| Crystal | Symmetry | Theory | Average volume per atom [Å^3/atom] |
|---|---|---|---|
| Li2ScBiS4 | C2/m | GGA-PBEsol | 19.1 |